DFT results

Formula, Space group, Theory, Magneto-crystalline anisotropy energy density K_MCA [MJ/m³], MCA energy [meV per magnetic atom], μ₀H_a [T], κ (magnetic hardness), Theoretical maximum energy product [kJ/m³]
Fe4Ir2GaSi, P-4m2, r²SCAN+SOC, 1.65, 0.26, 3.3, 1.13, 321